DFT results

PET-OMAD-S (machine-learned potential) run on monoclinic Al2AsN (Cm) finished: energy of mixing from AlN and AlAs in the P63mc structure = 195.5 meV/atom